KNbS₂ [No. 194] by HSE06+D3 -> theoretical least direct gap 1.86 eV, density 4.32 g/cm³, energy above competing phases -48 meV/atom
Na₅ScO₂F₄ [No. 164] by HSE -> theoretical least direct gap 6.11 eV
beta-PtI₂ [No. 14] by HSE -> theoretical least direct gap 2.09 eV
BiOI [No. 139] by HSE -> theoretical least direct gap 2.76 eV; vs expt.: BiOI (P4/nmm): smallest direct gap 1.94 eV (298 K, optical absorption)
TlSbO₂ [No. 74] by HSE06+D3 -> theoretical least direct gap 2.84 eV, density 7.72 g/cm³, energy above competing phases 26 meV/atom
Ag2PtCl6 [R-3] by GGA-PBE -> theoretical least direct gap 1.42 eV
Cs₃Rb₃SeS₂ [No. 189] by HSE -> theoretical least direct gap 2.88 eV
Cs₃Rb₂(SCN)₅ [No. 1] by r²SCAN -> theoretical least direct gap 4.55 eV
LaAcCl6 [P-6] by HSE -> theoretical least direct gap 6.03 eV
Sr4SbI5 [Cmmm] by HSE -> theoretical least direct gap 2.19 eV
antifluorite K₂O by HSE -> theoretical least direct gap 3.58 eV, density 2.39 g/cm³; vs expt.: density 2.35 g/cm³ (cubic, 298 K)
BeAlSiO4F [Cc] by r²SCAN -> theoretical least direct gap 7.28 eV